DFT results

Q: What does N12 give for Ba4Pt4Ga6SnPb [P1, no. 1] (remark: doubtful: it includes the strain energy of another functional's geometry)?
A: The formation energy referenced to the Cm phases of Ba2Pt2Ga3Sn and Ba2Pt2Ga3Pb is 0.241 meV atom⁻¹.